Calculated properties

Experimentally, VFe (CuZn type, Pm-3m) has a saturation moment per atom of 0.49 μB (0 K, ordered state). Experimentally, VFe (Pm-3m) has an ordered moment of 0.91 μB (for Fe, ordered alloy, average Fe moment). r²SCAN predicts that VFe intermetallic [P4mm] has a maximum local moment m_max of 2.62 μB, a saturation magnetization of 0.00 T and a magnitude of the spin polarization at the Fermi level of 0.0 %. r2SCAN+U predicts that NaLiFeO3 [Fdd2] (remark: the magnetic order is undecided) has a maximum local moment m_max of 3.95 μB, a saturation magnetization of 0.20 T and a FM stabilisation energy against the most favourable competing order of -10 meV per magnetic atom. r²SCAN gives rubidium manganese chromium oxide (Rb2MnCrO4) [Pc] a maximum local moment m_max of 3.81 μB and a saturation magnetization of 0.25 T. r2SCAN+rVV10 gives chromium oxyhydroxide [R-3m] a maximum local moment m_max of 2.40 μB, a saturation magnetization of 0.00 T and a FM stabilisation energy against the most favourable competing order of -22.7 meV per magnetic atom. r²SCAN gives sodium chromium hydride (Na3Cr2H9) [P-3m1] a maximum local moment m_max of 2.03 μB, a saturation magnetization of 0.00 T and a FM stabilisation energy against the most favourable competing order of -89 meV per magnetic atom. Experiment gives FeTiO3 (R-3) an ordered moment of 4 μB (for Fe, approximate, neutron diffraction). r2SCAN+U gives iron(II) titanate [Cc] a maximum local moment m_max of 3.40 μB, a saturation magnetization of 0.00 T and a FM stabilisation energy against the most favourable competing order of -22.7 meV per magnetic atom. r2SCAN+U predicts that lithium manganese oxide (Li5Mn3O8) [F222] has a maximum local moment m_max of 3.05 μB, a saturation magnetization of 0.87 T, a magnitude of the spin polarization at the Fermi level of 100 % and a FM stabilisation energy against the most favourable competing order of 6.2 meV per magnetic atom. r²SCAN predicts that KLuMn2Te4 [Cm] has a maximum local moment m_max of 4.41 μB, a saturation magnetization of 0.00 T and a FM stabilisation energy against the most favourable competing order of -70.4 meV per magnetic atom.